Computed values

crystal  symmetry  functional  bulk modulus B [GPa]
ScAlN2  R-3m  DFT (PBEsol)  233